When Na2WO4 (Fd-3m) is calculated with DD-r²SCANH with spin-orbit coupling, the excess of the least direct gap over the band gap by DD-r2SCANH is 0.00 eV.
When hexagonal VSi₂ is calculated with DFT (r2SCAN) (remark: the magnetic order is undecided), the largest atomic moment is 0.18 μB, the magnetisation is 0.06 T, the size of the spin polarisation at Fermi level is 16 % and the lead of parallel spins over the best other order is 1 meV per magnetic atom.
When IrO3 (Im-3) is calculated with DFT (r2SCAN), the net magnetic moment is 0.4 μB per atom.
We ran DFT (r2SCAN) on Ni₂AlO₄ (Fd-3m) and found that its formation energy is -1.9 eV per atom.
We ran RPBE on a (101) slab of ZrNiSi (Pnma) (remark: on (101), next to Si and Zr) and found that its energy of N2's fragments side by side in RPBE is -0.42 eV.
When SrSi₄O₉ (Ama2) is calculated with a search for surface states (r²SCAN), the calculated part of the gap that surface states fill is 0.37 eV, the calculated reach of filled surface states into the gap is 0.29 eV and the calculated reach of empty surface states into the gap is 0.08 eV.
When GeSb₄Se₇ (P-3m1) is calculated with optB86b-vdW, the density is 5.85 g/cm³ and the energy above competing phases is -4 meV/atom.
When Ga₇P₇H₃Cl₃ (Cm) is calculated with r²SCAN+rVV10, the formation energy is -0.6 eV per atom.